{"formula": "perovskite phase of SrTiO₃", "case": "epitaxial (111) film fully strained on CaRuO₃, P1̄ phase", "xc": "r2SCAN+rVV10", "remark": "not checked against measurements", "strain energy relative to the unstrained cell [meV per formula unit]": 59.7, "average in-plane stress σ_avg (> 0 for tension) [GPa]": -8.2, "in-plane biaxial strain (tensile positive) [%]": -2.08}
{"formula": "SrTiO₃ (perovskite, 4 f.u. cell, 1 Ba in place of Sr)", "case": "(110) film clamped to the lattice of SrRuO3, space group Pm", "xc": "r2SCAN+rVV10", "remark": "not checked against measurements; functionals give different space groups; for one orientation of the dopants", "strain energy relative to the unstrained cell [meV per formula unit]": 1.2, "average in-plane stress σ_avg (> 0 for tension) [GPa]": -1.1, "in-plane biaxial strain (tensile positive) [%]": -0.37}
{"formula": "anatase-type TiO₂", "case": "pseudomorphic (101) layer, equibiaxial strain -0.5%, crystal symmetry C2/m", "xc": "DFT-PBEsol", "remark": "not checked against measurements", "strain energy relative to the unstrained cell [meV per formula unit]": 1.5, "average in-plane stress σ_avg (> 0 for tension) [GPa]": -1.4}
{"formula": "rutile TiO₂ with 2 Y_Ti and 1 V_O per 8-f.u. cell", "case": "most stable structure found, monoclinic Cm, (110) film epitaxially constrained to RuO₂", "xc": "DFT-PBEsol", "remark": "not checked against measurements; the rutile cell is partly reconstructed; for one orientation of the dopants", "strain energy relative to the unstrained cell [meV per formula unit]": 66.5, "average in-plane stress σ_avg (> 0 for tension) [GPa]": -2.2, "imposed in-plane lattice strain via the basal cell edge (+ = tensile) [%]": -5.93, "c-parameter misfit strain imposed on the film plane (+ tensile, − compressive) [%]": -0.85}
{"formula": "rutile TiO₂ with 2 Sc_Ti and 1 V_O per 8-f.u. cell", "case": "most stable structure found, monoclinic Cm, (110) film epitaxially constrained to SnO₂", "xc": "DFT (LDA)", "remark": "not checked against measurements; for one orientation of the dopants", "strain energy relative to the unstrained cell [meV per formula unit]": 161.6, "average in-plane stress σ_avg (> 0 for tension) [GPa]": 15.7, "imposed in-plane lattice strain via the basal cell edge (+ = tensile) [%]": 2.80, "c-parameter misfit strain imposed on the film plane (+ tensile, − compressive) [%]": 5.59}
{"formula": "rutile TiO2 with 2 Al for Ti and 1 O vacancy in 8 formula units", "case": "lowest arrangement found, (001) film at +1% biaxial strain, space group Cm", "xc": "r2SCAN+rVV10", "remark": "not checked against measurements", "strain energy relative to the unstrained cell [meV per formula unit]": 6.1, "average in-plane stress σ_avg (> 0 for tension) [GPa]": 3.0}
{"formula": "rutile TiO2 with 2 Ga for Ti and 1 O vacancy in 8 formula units", "case": "lowest arrangement found, (110) film at -2% biaxial strain, space group Cm", "xc": "r2SCAN+rVV10", "remark": "not checked against measurements; for one orientation of the dopants", "strain energy relative to the unstrained cell [meV per formula unit]": 43.0, "average in-plane stress σ_avg (> 0 for tension) [GPa]": -11.3}
{"formula": "SrTiO₃ (perovskite, 4 f.u. cell, 3 Ba in place of Sr)", "case": "lowest arrangement found, (110) film at 0% biaxial strain, space group Pm", "xc": "DFT-PBEsol", "remark": "not checked against measurements; for one orientation of the dopants", "strain energy relative to the unstrained cell [meV per formula unit]": -0.2, "average in-plane stress σ_avg (> 0 for tension) [GPa]": 0.2}
{"formula": "rutile-phase TiO₂", "case": "(110) film clamped to the lattice of IrO2, space group Cmm2", "xc": "DFT (LDA)", "remark": "not checked against measurements", "strain energy relative to the unstrained cell [meV per formula unit]": 154.6, "average in-plane stress σ_avg (> 0 for tension) [GPa]": 7.4, "imposed in-plane lattice strain via the basal cell edge (+ = tensile) [%]": -2.46, "c-parameter misfit strain imposed on the film plane (+ tensile, − compressive) [%]": 7.55}
{"formula": "rutile TiO₂ with 2 Al_Ti and 1 V_O per 16-f.u. cell", "case": "lowest arrangement found, (101) film strained 50% of the way to the lattice of IrO2, space group Cm", "xc": "r2SCAN+rVV10", "remark": "not checked against measurements; the rutile cell can't hold a distortion that may lower it; functionals give different space groups; for one orientation of the dopants", "strain energy relative to the unstrained cell [meV per formula unit]": 1.4, "average in-plane stress σ_avg (> 0 for tension) [GPa]": -0.9, "imposed in-plane lattice strain via the basal cell edge (+ = tensile) [%]": -1.03, "c-parameter misfit strain imposed on the film plane (+ tensile, − compressive) [%]": 3.74}
{"formula": "perovskite CaHfO3", "case": "(001) film at -3% biaxial strain, space group P21/m", "xc": "DFT (LDA)", "remark": "not checked against measurements", "strain energy relative to the unstrained cell [meV per formula unit]": 127.0, "average in-plane stress σ_avg (> 0 for tension) [GPa]": -11.5}
{"formula": "perovskite SrTiO3 with 1 Ba for Sr in 4 formula units", "case": "(001) film at -2% biaxial strain, space group Cmm2", "xc": "DFT-PBEsol", "remark": "not checked against measurements; for one orientation of the dopants", "strain energy relative to the unstrained cell [meV per formula unit]": 40.0, "average in-plane stress σ_avg (> 0 for tension) [GPa]": -5.7}
{"formula": "rock-salt MgO", "case": "(111) film at 0% biaxial strain, space group Fm-3m", "xc": "r2SCAN+rVV10", "remark": "not checked against measurements", "strain energy relative to the unstrained cell [meV per formula unit]": 0.2, "average in-plane stress σ_avg (> 0 for tension) [GPa]": 0.0}
{"formula": "perovskite GdScO3", "case": "(001) film at -1% biaxial strain, space group P21/m", "xc": "DFT-PBEsol", "remark": "not checked against measurements", "strain energy relative to the unstrained cell [meV per formula unit]": 12.3, "average in-plane stress σ_avg (> 0 for tension) [GPa]": -3.1}
{"formula": "rutile TiO₂ with 2 Al_Ti and 1 V_O per 8-f.u. cell", "case": "lowest arrangement found, (110) film strained 50% of the way to the lattice of IrO2, space group Cm", "xc": "r2SCAN+rVV10", "remark": "not checked against measurements", "strain energy relative to the unstrained cell [meV per formula unit]": 36.2, "average in-plane stress σ_avg (> 0 for tension) [GPa]": 6.3, "imposed in-plane lattice strain via the basal cell edge (+ = tensile) [%]": -0.66, "c-parameter misfit strain imposed on the film plane (+ tensile, − compressive) [%]": 3.51}
{"formula": "SrTiO₃ (perovskite, 4 f.u. cell, 1 Zr in place of Ti)", "case": "P1 phase, (110) film, biaxial strain of 0%", "xc": "r2SCAN+rVV10", "remark": "not checked against measurements; for one orientation of the dopants", "strain energy relative to the unstrained cell [meV per formula unit]": 4.5, "average in-plane stress σ_avg (> 0 for tension) [GPa]": -0.8}
{"formula": "SrTiO₃ (perovskite, 8 f.u. cell, 4 Ca in place of Sr)", "case": "one quasi-random cell, (001) film clamped to the lattice of SrVO3, space group Pm", "xc": "DFT (LDA)", "remark": "not checked against measurements; the perovskite cell's tilts and polarity may come from its cation order; for one orientation of the dopants", "strain energy relative to the unstrained cell [meV per formula unit]": 20.0}
{"formula": "rutile TiO₂ with 2 Al_Ti and 1 V_O per 16-f.u. cell", "case": "film orientation: (001), biaxial strain: +1%, space group: Cm, configuration: lowest in energy found", "xc": "r2SCAN+rVV10", "remark": "not checked against measurements; the rutile cell can't hold a distortion that may lower it", "strain energy relative to the unstrained cell [meV per formula unit]": 6.6, "average in-plane stress σ_avg (> 0 for tension) [GPa]": 3.2}
{"formula": "rutile-phase TiO₂", "case": "(100) film clamped to the lattice of RhO2, space group Pnn2", "xc": "r2SCAN+rVV10", "remark": "not checked against measurements", "strain energy relative to the unstrained cell [meV per formula unit]": 69.0, "average in-plane stress σ_avg (> 0 for tension) [GPa]": 5.3, "imposed in-plane lattice strain via the basal cell edge (+ = tensile) [%]": -2.44, "c-parameter misfit strain imposed on the film plane (+ tensile, − compressive) [%]": 4.56}
{"formula": "Ruddlesden-Popper form of Sr₂TiO₄", "case": "pseudomorphic (001) layer, equibiaxial strain +1%, crystal symmetry I4/mmm", "xc": "DFT-PBEsol", "remark": "not checked against measurements", "strain energy relative to the unstrained cell [meV per formula unit]": 15.6, "average in-plane stress σ_avg (> 0 for tension) [GPa]": 2.6}
{"formula": "perovskite SrTiO3 with 1 Hf for Ti in 4 formula units", "case": "(001) film clamped to the lattice of SrMoO3, space group P1", "xc": "r2SCAN+rVV10", "remark": "not checked against measurements; for one orientation of the dopants", "strain energy relative to the unstrained cell [meV per formula unit]": 7.0, "average in-plane stress σ_avg (> 0 for tension) [GPa]": 1.9, "in-plane biaxial strain (tensile positive) [%]": 0.39}
{"formula": "cell of 16 MgO formula units in the NaCl structure with 4 Be substituting for Mg", "case": "pseudomorphic (001) film on VN, one SQS supercell, P1 symmetry", "xc": "DFT-PBEsol", "remark": "not checked against measurements", "strain energy relative to the unstrained cell [meV per formula unit]": 17.6, "average in-plane stress σ_avg (> 0 for tension) [GPa]": -6.7, "in-plane biaxial strain (tensile positive) [%]": -2.41}
{"formula": "8-formula-unit anatase TiO₂ supercell with 1 Si substituted for Ti", "case": "pseudomorphic (101) layer, equibiaxial strain 0%, crystal symmetry P4̄2m", "xc": "DFT (LDA)", "remark": "not checked against measurements", "strain energy relative to the unstrained cell [meV per formula unit]": 0.0, "average in-plane stress σ_avg (> 0 for tension) [GPa]": 0.0}
{"formula": "8-formula-unit anatase TiO₂ supercell with 1 Zr substituted for Ti", "case": "P2 phase, (001) film, biaxial strain of -2%", "xc": "DFT (LDA)", "remark": "not checked against measurements; its symmetry isn't settled", "strain energy relative to the unstrained cell [meV per formula unit]": 24.4, "average in-plane stress σ_avg (> 0 for tension) [GPa]": -5.2}